Calculations on the reaction Si2H6(g) → SiH3* + SiH3* (dissociative adsorption) at neighbouring atoms of two dimers in one row (bare Ge and bare Ge) on Si(001)-(2×1):H surface, apart from the reacting sites (2.36 nm² cell) with transition-state theory on HSE06-D3(BJ)//r²SCAN+rVV10 (remark: r2SCAN+rVV10 missed its lab check on barriers) yield a log10 k_ads→TS (k in s⁻¹) at 800 °C of 9.6 and a log10 k_ads→TS (k in s⁻¹) at 1000 °C of 9.9.
With transition-state theory on r²SCAN+rVV10, we obtain for the reaction Si2H6(g) + H* → SiH3* + SiH4(g) (exchange with a surface group; the molecule's Si atom gives one of its own H atoms to the leaving group, and takes the surface's) at a surface Si atom on H-passivated Si(001)-(2×1) with −1.5% biaxial in-plane strain (2.29 nm² cell) (remark: not checked against measurements) a log10 k_ads→TS (k in s⁻¹) at 800 °C of 4.2.